Task: estimate the DFT (PBEsol) result for Ca2AsCl in P3m1, trigonal (ε_biax = +3% in the (0001) plane, all other strains zero).
Answer: static relative permittivity 11.1

Task: estimate the MEAM (force field) result for CoFe3 in Cmmm, orthorhombic.
Answer: atomic volume 11.6 Å³/atom